According to PBEsol, cubic barium zirconium oxide (-3% biaxial (110) strain at constant perpendicular cell length) has a hole effective mass m_h* harmonically averaged over directions of 1.211 m0, an energy difference ΔE with respect to the unstrained lattice of 34.76 meV per atom and a direction-averaged in-plane stress σ_ip (positive for tension) of -13.66 GPa.